Simulation summary

crystal & space group & system & functional & remark & result \\
\hline
4H-SiC & P6$_{3}$mc & defect pair of Ga on the Si site and an interstitial H atom, 4H polytype, charge -1, spin 1/2, on the quasi-cubic site of Si, about Cs symmetry, nucleus: Si with 4 C at 1.85 to 1.90 Å, 3.9 Å from the atom with the most spin, mean of 2 alike & DD-PBE0 on HSE06 geometries & this charge is never the stable one & spin-up minus spin-down electron count in the atom's Voronoi cell 0.019 electrons \\
monoclinic HfO$_{2}$ & - & defect pair of Mg on the Hf site and Ti on the Hf site, charge -1, spin 1/2, about C1 symmetry, nucleus: O with 3 Hf at 2.05 to 2.19 Å, 2.61 Å from the atom with the most spin & r2SCAN on HSE06 geometries & this charge is never the stable one & spin-up minus spin-down electron count in the atom's Voronoi cell 0.086 electrons \\
c-Si & - & defect pair of Au at a substitutional site and Bi at a substitutional site, charge -1, spin 1/2, about C1 symmetry, nucleus: Si with 3 Si at 2.32 to 2.36 Å and 1 Au at 2.37 Å, 3.91 Å from the atom with the most spin & r2SCAN on HSE06 geometries & - & spin-up minus spin-down electron count in the atom's Voronoi cell 0.168 electrons \\
diamond-cubic Ge & Fd$\bar{3}$m & Pt at a substitutional site, at the measured lattice, charge -1, spin 1/2, about Cs symmetry, nucleus: Ge with 4 Ge at 2.44 to 2.46 Å, 3.87 Å from the atom with the most spin, mean of 2 alike & PBEsol on HSE06 geometries & not a gapped ground state in this method; sensitive to the k-mesh & spin-up minus spin-down electron count in the atom's Voronoi cell 0.012 electrons \\
A-type La$_{2}$O$_{3}$ & - & defect pair of F on the O site and an O vacancy, charge -1, spin 1, on the O site with 6 La at a mean 2.73 Å and the O site with 4 La at a mean 2.39 Å, about Cs symmetry, nucleus: La with 6 O at 2.38 to 2.85 Å, 3.68 Å from the atom with the most spin & HSE06 & - & spin-up minus spin-down electron count in the atom's Voronoi cell 0.105 electrons; l = 1 component of the spin population in the atom's PAW sphere 0.004 electrons; d-orbital spin population in the atom's PAW sphere 0.041 electrons; f-orbital spin population in the atom's PAW sphere 0.008 electrons \\
HfSiO4 & I41/amd & N on O's site next to P on Si's site, charge +1, spin 1/2, about Cs symmetry, nucleus: Hf with 7 O at 2.11 to 2.42 Å and 1 N at 2.32 Å, 2.32 Å from the atom with the most spin & r2SCAN on HSE06 geometries & - & spin-up minus spin-down electron count in the atom's Voronoi cell -0.011 electrons \\
cubic Y$_{2}$O$_{3}$ & - & defect pair of an O self-interstitial and an O self-interstitial, charge -1, spin 1/2, about C1 symmetry, nucleus: Y with 7 O at 2.26 to 2.36 Å, 2.26 Å from the atom with the most spin & PBEsol on HSE06 geometries & this charge is never the stable one & spin-up minus spin-down electron count in the atom's Voronoi cell -0.005 electrons \\
ordered Hf$_{0.5}$Zr$_{0.5}$O$_{2}$ & Pc & defect pair of La on the Zr site and W on the Hf site, polar orthorhombic phase, Hf and Zr in alternate (001) planes, charge -1, spin 1, about C1 symmetry, nucleus: W with 7 O at 1.93 to 2.26 Å, part of the defect and with the most spin & DD-PBE0 on HSE06 geometries & - & spin-up minus spin-down electron count in the atom's Voronoi cell 1.485 electrons \\
anatase TiO2 & I41/amd & Y on Ti's site next to interstitial H, charge +1, spin 1/2, about Cs symmetry, nucleus: O with 3 Ti at 1.92 to 1.99 Å, 2.69 Å from the atom with the most spin, mean of 2 alike & r2SCAN on HSE06 geometries & a lower, rearranged state exists & spin-up minus spin-down electron count in the atom's Voronoi cell 0.046 electrons \\
rutile SnO$_{2}$ & P4$_{2}$/mnm & defect pair of Zn on the Sn site and an O vacancy, charge +1, spin 1/2, about Cs symmetry, nucleus: Sn with 6 O at 2.01 to 2.08 Å, 4.72 Å from the atom with the most spin & r2SCAN on HSE06 geometries & - & spin-up minus spin-down electron count in the atom's Voronoi cell -0.001 electrons \\
ZB GaAs & - & defect pair of As on the Ga site and a Ga vacancy, charge -2, spin 1/2, about Cs symmetry, nucleus: Ga with 4 As at 2.44 to 2.49 Å, 10.07 Å from the atom with the most spin & HSE06 & - & spin-up minus spin-down electron count in the atom's Voronoi cell 0.008 electrons; N$_{s}$↑ − N$_{s}$↓ in the atom's PAW sphere 0.003 electrons; l = 1 component of the spin population in the atom's PAW sphere 0.004 electrons \\
monoclinic ZrO$_{2}$ & P2$_{1}$/c & Ir on the Zr site, charge +1, spin 1, about C1 symmetry, nucleus: Zr with 7 O at 2.04 to 2.27 Å, 3.21 Å from the atom with the most spin & DD-PBE0 on HSE06 geometries & the ground state is unsure & spin-up minus spin-down electron count in the atom's Voronoi cell 0.002 electrons \\
wurtzite AlN & - & defect pair of Be on the Al site and Ge on the Al site, charge +1, spin 1/2, about C1 symmetry, nucleus: Ge with 4 N at 1.87 to 1.88 Å, part of the defect, 3.75 Å from the atom with the most spin & r2SCAN on HSE06 geometries & - & spin-up minus spin-down electron count in the atom's Voronoi cell 0.000 electrons \\
β-Si$_{3}$N$_{4}$ & - & defect pair of B on the Si site and Mg on the Si site, charge -2, spin 1/2, about Cs symmetry, nucleus: Si with 4 N at 1.73 to 1.77 Å, 3.19 Å from the atom with the most spin, mean of 2 alike & PBEsol on HSE06 geometries & - & spin-up minus spin-down electron count in the atom's Voronoi cell 0.002 electrons \\
α-quartz SiO$_{2}$ & - & defect pair of C on the Si site and an interstitial Na atom, charge 0, spin 1/2, about C1 symmetry, nucleus: Si with 4 O at 1.61 to 1.62 Å, 2.9 Å from the atom with the most spin & HSE06 & - & spin-up minus spin-down electron count in the atom's Voronoi cell 0.019 electrons; N$_{s}$↑ − N$_{s}$↓ in the atom's PAW sphere 0.005 electrons; l = 1 component of the spin population in the atom's PAW sphere 0.008 electrons; d-orbital spin population in the atom's PAW sphere 0.004 electrons \\